First-principles data

With ωB97X-D3(BJ), we obtain for gaseous Ti(SH)3 (name: tris(sulfanyl)titanium) a Ti-S distance (center to ligand) of 2.284 Å, a smallest S-Ti-S angle of 119 degrees and a largest S-Ti-S angle of 120 degrees.